Sc₂NbVO₇ (No. 8) by PET-OMat-S (machine-learned potential) (remark: doubtful: the cell and its end members may not have kept one structure) -> energy of mixing from Sc2V2O7 and Sc2Nb2O7 in the C2/m structure -85.30 meV/atom